[r2SCAN with semicore states] amorphous In-Ga-O with In:Ga = 1:5, O atom (bonded to 3 Ga at 1.87 to 1.99 Å), pristine, quenched model 5 (remark: such values missed their lab check; a learned potential made the glass): C_Q(¹⁷O) = 4.99 MHz